DFT results

At the a collision-limit estimate on r²SCAN-D4//PBE0-D3(BJ) level, the gas-phase reaction SnCl2(OH)2 → SnCl2(OH) + OH (remark: not checked against measurements) shows a log10 of an upper bound on the high-pressure rate constant in s⁻¹ (200 °C) of -19.6, a log10 of an upper bound on the high-pressure rate constant in s⁻¹ (300 °C) of -13.0 and a log10 of an upper bound on the high-pressure rate constant in s⁻¹ (400 °C) of -8.4.